r2SCAN+rVV10 gives the band of the bend of OH bonded to Si (mixed with the Si-O stretch of OH bonded to Si; the higher in wavenumber of 2 such; 2 modes per cell) at the reacting site after the step Hf-O-H* + HfCl4 → Hf-O-HfCl3* + HCl (earlier: HfCl4 binds at O-H and loses Cl as HCl, then H2O replaces the grafted group's Cl with OH, releasing HCl (three times)) on OH-terminated α-cristobalite SiO$_{2}$(101) with 4.9 single Si-OH groups per nm² (simulation cell of 1.6 nm²) (remark: such values missed their lab check in r2SCAN+rVV10; the product may have lower forms) a harmonic wavenumber of the band's lowest mode of 918 cm-1 and a harmonic wavenumber of the band's highest mode of 931 cm-1.